Simulation summary

Q: What does transition-state theory on ωB97M-V//r2SCAN+rVV10 give for the reaction O-H* + Ta(NMe2)5 → O-Ta(NMe2)4* + HNMe2 (Ta(NMe2)5 = pentakis(dimethylamido)tantalum) at a full inhibitor layer of (dimethylamino)trimethylsilane (bound by SiMe3(NMe2) + H* → SiC3H9* + C2H7N; 2.8 per nm²) on amorphous SiO2 with 4.1 OH per nm² (1.45 nm² cell, gas at 10 Pa) (remark: not checked against measurements; a higher saddle may lie on the way; one patch of a glass that a learned potential made; the slab has a lower form; with estimated vibrations)?
A: The log10(net TOF / s⁻¹) at 150 °C, without competing reactions is -30.3, the log10(net TOF / s⁻¹) at 250 °C, without competing reactions is -25.3 and the log10(net TOF / s⁻¹) at 350 °C, without competing reactions is -21.9.

Task: estimate the transition-state theory on r2SCAN+rVV10 result for the reaction MoOCl4 → MoOCl3* + Cl* at a full inhibitor layer of butanethiol (bound by BuSH → C4H9* + S* + ½ H2; 2.7 per nm²), less one molecule per cell, on clean (110) surface of tungsten (surface cell area 1.48 nm², p = 10 Pa) (remark: not checked against measurements; other bonds change too; the product can fall back, so it assumes a further step that takes 1 s; with estimated vibrations).
Answer: log10(net TOF / s⁻¹) at 250 °C, without competing reactions 4.1, log10(net TOF / s⁻¹) at 400 °C, without competing reactions 3.9 and log10(net TOF / s⁻¹) at 550 °C, without competing reactions 3.4

Task: estimate the transition-state theory on optB88-vdW//r2SCAN+rVV10 result for the reaction O-H* + HfCp(OMe)3 → O-Hf(OMe)3* + CpH (HfCp(OMe)3 = (cyclopentadienyl)trimethoxohafnium) at a full inhibitor layer of bis(dimethylamino)dimethylsilane (bound by SiMe2(NMe2)2 + H* → SiC4H12N* + C2H7N; 1.7 per nm²) on a-HfO<sub>2</sub> with a surface OH coverage of 6.7 per nm² (surface cell area 1.19 nm², p = 10 Pa) (remark: not checked against measurements; one patch of a glass that a learned potential made; with estimated vibrations).
Answer: log10(net TOF / s⁻¹) at 150 °C, without competing reactions -8.9, log10(net TOF / s⁻¹) at 250 °C, without competing reactions -8.7 and log10(net TOF / s⁻¹) at 350 °C, without competing reactions -8.5

Q: What does transition-state theory on HSE06-D3(BJ)//r2SCAN+rVV10 give for the reaction N-H* + Hf(MeCp)2Me(OMe) → N-Hf(MeCp)2(OMe)* + CH4 (Hf(MeCp)2Me(OMe) = methoxo(methyl)bis(methylcyclopentadienyl)hafnium) on amorphous Si<sub>3</sub>N<sub>4</sub> surface with 4.3 NH<sub>2</sub> nm⁻² and 4.3 NH nm⁻² (surface cell area 1.16 nm², p = 10 Pa) (remark: r2SCAN+rVV10 missed its lab check on sticking probabilities; its edge-sharing tetrahedra may be unusually reactive; one patch of a glass that a learned potential made; the slab has a lower form; with estimated vibrations)?
A: The log10(net TOF / s⁻¹) at 150 °C, without competing reactions is -3.7, the log10(net TOF / s⁻¹) at 250 °C, without competing reactions is -3.9, the log10(net TOF / s⁻¹) at 350 °C, without competing reactions is -4.0 and the log10(net TOF / s⁻¹) at 450 °C, without competing reactions is -4.1.

Task: estimate the transition-state theory on r2SCAN+rVV10 result for the reaction HfCp(NMe2)3 → Hf(C5H5)(NMe2)2* + NMe2* (HfCp(NMe2)3 = (cyclopentadienyl)tris(dimethylamido)hafnium) at a full inhibitor layer of diethyl sulfide (bound by Et2S → C2H5S* + C2H5*; 2.5 per nm²) on bare Ru(0001) (1.57 nm² cell, gas at 10 Pa) (remark: not checked against measurements; from a constrained structure, not a true saddle; the inhibitors move aside, over an unknown barrier; the product can fall back, so it assumes a further step that takes 1 s; with estimated vibrations).
Answer: log10(net TOF / s⁻¹) at 150 °C, without competing reactions -35.2, log10(net TOF / s⁻¹) at 250 °C, without competing reactions -32.4 and log10(net TOF / s⁻¹) at 350 °C, without competing reactions -30.5